Within r²SCAN+rVV10, Fm-3m Au(111) on P63/mmc Na3As(0001) is found to have a minimum distance across the interface d_min of 2.91 Å and an interface dipole of 2.77 eV.
cubic FeCo(110)/rhombohedral BaGeF6(01-12) was studied in r²SCAN+rVV10, where its minimum distance across the interface d_min equals 2.07 Å and its interface dipole equals 1.02 eV.
fcc Au(111)/spinel Mg2GeO4(111) was studied in r²SCAN+rVV10, where its minimum distance across the interface d_min equals 2.12 Å and its interface dipole equals -0.461 eV.
cubic Ca(110)/cubic LiBr(110), lattice match 3 was studied in r²SCAN+rVV10, where its minimum distance across the interface d_min equals 3.02 Å and its interface dipole equals 0.342 eV.